Formula, Symmetry, System, Functional, Theoretical band gap E_g [eV], observed
Na2SnO2, P-1, -, HSE06 hybrid DFT, 2.15, -
BiSc3(BO3)4, R32, -, G0W0 with spin-orbit coupling, 5.20, -
AgMn4O8, I4/m, -, HSE06 hybrid DFT, 0.00, -
InGaAl2O6, C2/c, -, DD-r2SCANH with spin-orbit coupling, 5.06, -
Pb7MgAl16Te32, "I422, No. 97", -, HSEsol, 1.51, -
Li2Sn2S3, C2/c, -, G0W0 with spin-orbit coupling, 1.14, -
BaIr2O6, "P-31m, No. 162", -, r2SCAN meta-GGA, 0.00, -
LaMnSi2, "Cmcm, No. 63", -, r2SCAN meta-GGA, 0.00, -
Pb7GaZr8O24, P1, -, B3LYP, 2.14, -
TlSr8Cu15O16, "C2, No. 5", nonmagnetic calculation, HSE06 hybrid DFT, 2.48, -
Zr3N, "Immm, No. 71", nonmagnetic calculation, r2SCAN meta-GGA, 0.00, -
cubic rubidium germanium iodide, -, -, G0W0 with spin-orbit coupling, 0.65, -
Ba3GaO5, "I4/mcm, No. 140", -, HSE06 hybrid DFT, 0.00, -
Sn4As3, "R-3m, No. 166", -, r2SCAN+rVV10, 0.00, "band gap = 0 eV (laitakarite type, a metal, no gap)"
Ag2ZnSiTe4, "I-42m, No. 121", -, HSE06+D3, 1.10, -
K2MoF5, "Pnma, No. 62", -, r2SCAN+rVV10, 3.04, -
SrMgO2, "Pnma, No. 62", -, HSE06 hybrid DFT, 5.25, -
strontium orthogermanate, "Pna21, No. 33", -, HSE06 hybrid DFT, 5.44, -
ScTiSb, I4/mmm, -, r2SCAN+rVV10, 0.00, -
pyrochlore yttrium pyrogermanate, "Fd-3m, No. 227", -, HSE06 hybrid DFT, 5.29, -
Lu6In5SbO18, "Cm, No. 8", -, an optimally tuned hybrid with spin-orbit coupling, 2.72, -
Ni5SiP, "P4/mmm, No. 123", -, r2SCAN meta-GGA, 0.00, -
gray antimony (Sb), -, nonmagnetic calculation, r2SCAN+rVV10, 0.00, Sb (amorphous): band gap = 0.1 eV
ZnInAsTe, Cc, -, HSE06+D3, 1.37, -